DFT results

Q: What does DFT-PBEsol give for diffusion of the interstitial H along the coincidence interface of NiAl(110) with Ru(0001) (matched at 8:15 surface cells, rotated by 30°, Ru strained by -0.2% and -2.2%) (remark: the same calculation in r2SCAN missed its lab check; an idealized interface)?
A: The defect segregation energy with respect to bulk NiAl (negative = bound) is -0.62 eV.

Task: estimate the DFT-PBEsol result for diffusion of the interstitial O along the coincidence interface of NiAl(110) with N-terminated wurtzite AlN(000-1) (matched at 8:11 surface cells, rotated by 12.4°, AlN strained by 3.7% and -2.7%) (remark: the same calculation in r2SCAN missed its lab check; an idealized interface; some host atoms leave their sites in the lowest form).
Answer: defect segregation energy with respect to bulk NiAl (negative = bound) -2.75 eV

Q: What does DFT-r2SCAN give for diffusion of the interstitial C along the coincidence interface of NiAl(110) with O-terminated α-quartz SiO2(0001) (matched at 15:8 surface cells, rotated by 30°, SiO2 strained by 2.9% and 0.8%) (remark: this method missed its lab check; an idealized interface; some host atoms leave their sites in the lowest form)?
A: The defect segregation energy with respect to bulk NiAl (negative = bound) is -2.45 eV.